Computed values

With r2SCAN+rVV10, we obtain for a cluster of 4 iridium atoms on the (101) face of α-cristobalite SiO₂ bearing 4.9 NH₂ groups per square nanometer (remark: the surface is metastable, as it has a lower form; this method missed its lab check; reactions weren't searched for, so a lower one may exist) a ΔE (surface-bond-breaking vs lowest-energy intact configuration) of -0.78 eV.

Calculations on W_2 on clean Si(100)-p(2×2) with buckled dimers with r2SCAN+rVV10 (remark: this method missed its lab check; reactions weren't searched for, so a lower one may exist) yield a ΔE (surface-bond-breaking vs lowest-energy intact configuration) of -0.72 eV.